Simulation summary

amorphous SiO2 with 4.1×10¹⁴ OH/cm², bis(ethylcyclopentadienyl)ruthenium adsorbed on a full inhibitor layer of acetic acid (bound by AcOH + OH* → C2H3O2* + H2O; 3.4 per nm²), supercell area of 1.45 nm² by transition-state theory on ωB97M-V//r2SCAN+rVV10 (remark: not checked against measurements; one patch of a glass that a learned potential made; the slab has a lower form; with estimated vibrations) => Arrhenius activation energy of molecular desorption (250 °C) 0.81 eV, log10 of the rate constant of molecular desorption in s⁻¹ (150 °C) 8.5, log10 of the rate constant of molecular desorption in s⁻¹ (250 °C) 10.4, log10 of the rate constant of molecular desorption in s⁻¹ (350 °C) 11.7
amorphous HfO2 with 6.7×10¹⁴ OH/cm², MoO2Cl2 adsorbed on a full inhibitor layer of butylphosphonic acid (bound by BuPO3H2 + OH* → PC4H10O3* + H2O; 3.3 per nm²), less one molecule per cell,, supercell area of 1.19 nm² by transition-state theory on optB88-vdW//r2SCAN+rVV10 (remark: not checked against measurements; one patch of a glass that a learned potential made; with estimated vibrations) => Arrhenius activation energy of molecular desorption (400 °C) 1.01 eV, log10 of the rate constant of molecular desorption in s⁻¹ (250 °C) 8.4, log10 of the rate constant of molecular desorption in s⁻¹ (400 °C) 10.6, log10 of the rate constant of molecular desorption in s⁻¹ (550 °C) 12.0
amorphous Si3N4 with 4.3 NH2 and 4.3 NH per nm², MoO2Cl2 adsorbed on a full inhibitor layer of CF3COOH (bound by CF3COOH + NH2* → C2O2F3* + NH3; 3.4 per nm²), 1.16 nm² cell by transition-state theory on optB88-vdW//r2SCAN+rVV10 (remark: not checked against measurements; one patch of a glass that a learned potential made; the slab has a lower form; with estimated vibrations) => Arrhenius activation energy of molecular desorption (400 °C) 0.81 eV, log10 of the rate constant of molecular desorption in s⁻¹ (250 °C) 9.9, log10 of the rate constant of molecular desorption in s⁻¹ (400 °C) 11.7, log10 of the rate constant of molecular desorption in s⁻¹ (550 °C) 12.8
clean Ru(0001) surface, MoCl5 adsorbed on a full inhibitor layer of pyridine (bound by pyridine → pyridine*; 2.5 per nm²), supercell area of 1.57 nm² by transition-state theory on r2SCAN+rVV10 (remark: not checked against measurements; with estimated vibrations) => Arrhenius activation energy of molecular desorption (400 °C) 2.58 eV, log10 of the prefactor of molecular desorption in s⁻¹ (400 °C) 18.6, log10 of the rate constant of molecular desorption in s⁻¹ (250 °C) -6.3, log10 of the rate constant of molecular desorption in s⁻¹ (400 °C) -0.7, log10 of the rate constant of molecular desorption in s⁻¹ (550 °C) 2.8